Computed values

## Sc5Te2 in Cmcm, neutral Sc vacancy (site 2 of 5), 28-atom cell
GGA-PBEsol results
remark: doubtful: it relaxed to a cell whose proportions differ from the given one's by over 8%
density of states N(E) averaged over approximately E_F ± 0.4 eV: 0.987 states/eV per atom

## monoclinic Nb3WS8 in Cm, B_i^0 defect, 36 atoms per supercell
rVV10 results
density of states N(E) averaged over approximately E_F ± 0.4 eV: 0.390 states/eV per atom

## monoclinic MnAg4Pt4 in Cm
r²SCAN results
density of states N(E) averaged over approximately E_F ± 0.4 eV: 0.455 states/eV per atom
spin polarisation of the electronic states near the Fermi level: -0.60 %
maximum local spin moment: 4.114 Bohr magnetons

## tetragonal VNbMo2O10 in P4mm, O_i^0 defect, 28 atoms per supercell
GGA-PBEsol results
density of states N(E) averaged over approximately E_F ± 0.4 eV: 0.107 states/eV per atom
spin polarisation of the electronic states near the Fermi level: 34.58 %
total magnetic moment per cell: 1.746 Bohr magnetons
maximum local spin moment: 0.544 Bohr magnetons

## CaYS2 in R-3m, Pb substituting for Ca, 1 in 7
TM results
density of states N(E) averaged over approximately E_F ± 0.4 eV: 0.367 states/eV per atom

## cubic Nb3Au in Pm-3n
TM results
density of states N(E) averaged over approximately E_F ± 0.4 eV: 1.193 states/eV per atom

## trigonal Ti3CAsN in P-3m1, P_N defect, 1 in every 8 substituted
HSE results
density of states N(E) averaged over approximately E_F ± 0.4 eV: 0.279 states/eV per atom

## tetragonal La2YSn in P4/mmm, Pb_Sn defect, 12.5% Pb substitution
GGA-PBEsol results
density of states N(E) averaged over approximately E_F ± 0.4 eV: 1.190 states/eV per atom

## SrLa3Rh8 in R3m, neutral Sr-on-La antisite (next to 1 La, 12 Rh and 3 Sr), 36-atom cell
r²SCAN results
density of states N(E) averaged over approximately E_F ± 0.4 eV: 0.765 states/eV per atom

## B11 TiAu, Zn_Au defect, 1 in every 16 substituted
r²SCAN results
density of states N(E) averaged over approximately E_F ± 0.4 eV: 0.527 states/eV per atom

## Zr3Pt4 in R-3, Pd substituting for Pt (site 1 of 3), 1 in 16
GGA-PBEsol results
density of states N(E) averaged over approximately E_F ± 0.4 eV: 0.650 states/eV per atom

## trigonal Ba3Nb2TiO9 in P-3m1, Ti_Nb^0 defect, 30 atoms per supercell
r²SCAN results
density of states N(E) averaged over approximately E_F ± 0.4 eV: 0.242 states/eV per atom

## IrCoCu2Al6 in P3m1, Ni substituting for Cu (next to 8 Al and 3 Co), 25% Ni
mBEEF results
density of states N(E) averaged over approximately E_F ± 0.4 eV: 0.338 states/eV per atom

## Ti2Ru3RhAl2 in Pmm2, Ni substituting for Ru (next to 2 Al, 2 Rh, 4 Ru and 6 Ti), 1 in 12
HSE results
density of states N(E) averaged over approximately E_F ± 0.4 eV: 0.188 states/eV per atom

## Sc5Ru4Rh in P4/mmm, Zr substituting for Sc (site 2 of 3), 1 in 20
r²SCAN results
density of states N(E) averaged over approximately E_F ± 0.4 eV: 0.679 states/eV per atom

## trigonal VMnGaC in P-3m1
HISS results
density of states N(E) averaged over approximately E_F ± 0.4 eV: 0.242 states/eV per atom
spin polarisation of the electronic states near the Fermi level: 8.19 %
maximum local spin moment: 3.043 Bohr magnetons

## cubic Ti2C, Vac_C^0 defect, 24 atoms per supercell
GGA-PBEsol results
density of states N(E) averaged over approximately E_F ± 0.4 eV: 0.727 states/eV per atom

## Ga5N4As in R3m, neutral O interstitial, 30-atom cell
SOGGA results
density of states N(E) averaged over approximately E_F ± 0.4 eV: 0.055 states/eV per atom

## WAl4 in P1, Co substituting for Al (site 5 of 7), 1 in 24
HSE results
density of states N(E) averaged over approximately E_F ± 0.4 eV: 0.227 states/eV per atom

## Fe4Al3Si in P4/mmm, Pb substituting for Al (14-fold site), 1 in 12
TM results
density of states N(E) averaged over approximately E_F ± 0.4 eV: 0.906 states/eV per atom
spin polarisation of the electronic states near the Fermi level: -43.66 %
total magnetic moment per cell: 5.657 Bohr magnetons
maximum local spin moment: 0.646 Bohr magnetons

## hexagonal WAl5 in P6322, In_W defect, 1 in every 8 substituted
r²SCAN results
density of states N(E) averaged over approximately E_F ± 0.4 eV: 0.271 states/eV per atom

## tetragonal MgLaSi2 in I41/amd, Vac_Mg^0 defect, 32 atoms per supercell
HSE results
density of states N(E) averaged over approximately E_F ± 0.4 eV: 0.241 states/eV per atom

## anti-Th3P4-type Gd4Sb3
LDA results
density of states N(E) averaged over approximately E_F ± 0.4 eV: 2.986 states/eV per atom
spin polarisation of the electronic states near the Fermi level: -73.02 %
maximum local spin moment: 7.003 Bohr magnetons

## trigonal Pd2Si in P31m
TM results
density of states N(E) averaged over approximately E_F ± 0.4 eV: 0.210 states/eV per atom

## rhombohedral TaWMoP3 in R3
GGA-PBEsol results
density of states N(E) averaged over approximately E_F ± 0.4 eV: 0.443 states/eV per atom

## tetragonal Pt9CuZn2 in P4/mmm, Li_Zn defect, 1 in every 8 substituted
GGA-PBEsol results
density of states N(E) averaged over approximately E_F ± 0.4 eV: 0.749 states/eV per atom

## C54 TiSi2 in Fddd, Li substituting for Ti, 12.5% Li
HSE12 results
density of states N(E) averaged over approximately E_F ± 0.4 eV: 0.270 states/eV per atom

## Sr2CuO3 in Immm, Zr substituting for Cu, 1 in 5
r²SCAN results
density of states N(E) averaged over approximately E_F ± 0.4 eV: 0.245 states/eV per atom

## hexagonal RuCo4Cu9 in P-6m2
HISS results
density of states N(E) averaged over approximately E_F ± 0.4 eV: 0.297 states/eV per atom
spin polarisation of the electronic states near the Fermi level: -18.97 %
maximum local spin moment: 1.905 Bohr magnetons

## Pd3S in Cmcm, Sb substituting for Pd (9-fold site), 1 in 24
r²SCAN results
density of states N(E) averaged over approximately E_F ± 0.4 eV: 0.516 states/eV per atom

## trigonal Ni2AgCuAl6 in P3m1, Vac_Al^0 defect (next to 1 Ag, 6 Al and 4 Ni), 40 atoms per supercell
SOGGA results
density of states N(E) averaged over approximately E_F ± 0.4 eV: 0.225 states/eV per atom

## rhombohedral MgB in R-3m, B_i^0 defect, 52 atoms per supercell
LDA results
density of states N(E) averaged over approximately E_F ± 0.4 eV: 0.233 states/eV per atom